[PBEsol] MoTi [Pm-3m]: density of states within about 0.2 eV of the Fermi energy = 1.671 states/eV per atom, mean magnitude of the group velocity on the Fermi surface = 4.308 10⁵ m/s
[PBE] HfTa3N4 [P4/mmm]: computed band gap = 0.00 eV
[GFN1-xTB (tight binding)] C3Si2 [R3m], -2% (11-20) biaxial strain: ΔE vs. the undeformed cell = 12.93 meV/atom, mean biaxial stress (tension positive) = -10.40 GPa
[LDA] Ga4C [P-43m], at 8 GPa: density of states within about 0.2 eV of the Fermi energy = 0.298 states/eV per atom
[PBE] Cd5Se2Te3 [R3m]: cell parameter a = 4.566 Å, c-axis lattice parameter = 55.85 Å, D_calc = 5.447 g/cm^3, mean nearest-neighbour distance = 2.757 Å, shortest Se–neighbor distance in the first coordination shell = 2.684 Å, maximum distance from Se to its first-shell neighbors = 2.750 Å
[LDA] AsSbSeTe2 [R3m]: elastic tensor component C33 = 46.10 GPa, elastic tensor component C44 = 27.90 GPa, ν_H = 0.237, aggregate compressional wave velocity V_P = 3.479 km/s, v_t (polycrystal) = 2.043 km/s, Debye characteristic temperature from elastic data = 223.7 K
[PBEsol] carbon dioxide (CO2) [C2/c]: computed band gap = 6.90 eV
[PBEsol] WNb3C2 [Cm], ε_[001] = -0.5%, uniaxial: density of states within about 0.2 eV of the Fermi energy = 0.393 states/eV per atom, ΔE vs. the undeformed cell = 0.462 meV/atom, applied uniaxial stress (σ > 0 for tension) = -1.996 GPa